DFT results

Crystal, Symmetry, System, Theory, Remark, Result
Au2AgIn2Sn, #160, (0001) in-plane biaxial strain of -1.2%, PET-MAD-S 1.6 (machine-learned potential), -, volume 22.8 Å³/atom
Fe4Pt3, I4/mmm, -, GGA-PBEsol, -, volume 13.2 Å³/atom
C9H8BrNO, #2, -, MACE-MPA-0+D3(BJ) (machine-learned potential), -, formation energy -0.16 eV/atom
MnGe4Se5, I4, -, HISS, not the ground state, volume 23.0 Å³/atom
Sc2InTe, #194, -, r²SCAN, -, volume 25.6 Å³/atom
Hg7O3Cl2, Pbcm, -2% biaxial strain in the (001) plane, r²SCAN, -, "energy relative to the unstrained cell 4.012 meV/atom; mean in-plane stress, positive in tension -1.305 GPa"
CdSnSTe, #1, -, PET-OMat-S (machine-learned potential), -, transverse speed of sound in a polycrystal 1.180 km/s; elastic Debye temperature 129.6 K
cubic Pb2ScNbO6, Fm-3m, -, SCAN+rVV10, -, volume 13.3 Å³/atom
Cd2ZnTe3, #71, -, AM05, doubtful: it includes the strain energy of another functional's geometry, formation energy -0.20 eV/atom
WAu4, #139, -, SevenNet-l3i5 (machine-learned potential), doubtful: it relaxed to a cell whose proportions differ from the given one's by over 8%, volume 17.6 Å³/atom
NbPt3S4Se4, #187, -, PET-MAD-S 1.6 (machine-learned potential), doubtful: it includes the strain energy of another functional's geometry, formation energy -0.16 eV/atom
SrCu4Sb4, #87, -, PET-OMAD-S (machine-learned potential), without LO-TO splitting, highest zone-center phonon 229 cm-1
Zr4Ni5Ag3Sn4, #215, -, PET-OMat-S (machine-learned potential), without LO-TO splitting, highest zone-center phonon 210 cm-1
C14H18Cu2Cl4N2, #12, -, rVV10, without LO-TO splitting, highest zone-center phonon 3116 cm-1
SnBi4S7, #8, -1.5% strain applied along the [100] axis, WC, -, hole mass (harmonic mean over directions) 0.471 m_e
K3AlF6 (potassium hexafluoroaluminate), #87, -, r²SCAN, -, volume 15.4 Å³/atom
CSe2 (carbon diselenide), #136, under 1 GPa pressure, HSE06+D3, -, volume 29.2 Å³/atom
Y2WMoGe2C, #8, -3% strain applied along the [001] axis, r²SCAN, -, volume 17.9 Å³/atom
LiYbCd, #187, -4.5% strain applied along the [11-20] axis, SevenNet-l3i5 (machine-learned potential), -, volume 25.6 Å³/atom
CdB2O4, I4/m, "-3.6% uniaxial strain along [001], other dimensions held", GLLB-SC, -, hole mass (harmonic mean over directions) 1.501 m_e
CsYbO2, R-3m, -, GGA-PBEsol, -, volume 17.2 Å³/atom
Ni3In2Te2, #12, (100) in-plane biaxial strain of +1.5%, vdW-DF-C09, -, volume 19.5 Å³/atom
Cd8SSe7, #156, -, r²SCAN, -, formation energy -0.76 eV/atom
CsRb2MnO4, #121, under 0.5 GPa pressure, HSE, -, magnetic moment 0.25 μB/atom
Ru2CoPt4Cu, #123, (001) in-plane biaxial strain of -1%, rVV10, -, density of states within about 0.2 eV of the Fermi level 1.112 states/eV per atom; spin polarisation near the Fermi level -15.23 %; largest spin moment on one atom 1.956 μB; magnetocrystalline anisotropy (positive for an easy axis) -0.113 meV/atom; magnetocrystalline anisotropy per volume (positive for an easy axis) -1.248 MJ/m³; orbital moment of the most magnetic element 0.063 μB
Mo2TiSiC4, #156, -, GGA-PBEsol, -, bulk modulus 212 GPa
Ge3SiC4, P-6m2, +2% uniaxial strain along [11-20], evGW@r2SCAN, -, theoretical band gap 2.16 eV
YAg2Si2, #139, -, GGA-PBEsol, -, lowest optical phonon at the zone centre (negative if imaginary) 94.94 cm⁻¹
IrPt2PdSi4, #6, -2.4% strain applied along the [001] axis, r2SCAN+rVV10, -, theoretical band gap 0.00 eV
VCr2InB4, #47, -, r²SCAN, -, volume 9.6 Å³/atom
rhombohedral bismuth ferrite, -, (11-20) in-plane biaxial strain of +2%, PBEsol+DMFT, -, largest lasting moment of a d shell in the paramagnet 4.696 μB; largest instantaneous moment of a d shell 4.723 μB
SnGe2SSe5, #8, (001) in-plane biaxial strain of +1.6%, r2SCAN+D3(BJ), -, "energy relative to the unstrained cell 5.618 meV/atom; mean in-plane stress, positive in tension 2.367 GPa"